DFT results

Calculations on a two-dimensional (2D) nanosheet of orthorhombic GaTeCl (space group #58) (1 layer) with PBE0@PBE yield a theoretical band gap of 3.8 eV.

Calculations on the (11$\bar{2}$0) face of rhombohedral AuAgSSe (space group #160) (4.0 Å film) with PET-OMat-S (machine-learned potential) yield a surface energy of 0.0 J/m².

Calculations on the (001) face of monoclinic Hg$_2$As$_3$I (space group #15) (16.6 Å film) with hybrid DFT (HSE06) yield a theoretical band gap of 0.0 eV.

With DFT (r2SCAN), we obtain for a two-dimensional (2D) nanosheet of monoclinic ZrHfS$_2$Se$_2$ (space group #8) (2 layers) (remark: doubtful) an electron affinity of 5.2 eV.